Simulation summary

[r2SCAN+rVV10] CoTeMoO6, neutral Mo vacancy (V_{Mo}) in a sheet, 36-atom cell (remark: not the ground state; doubtful): VBM depth below vacuum = 6.03 eV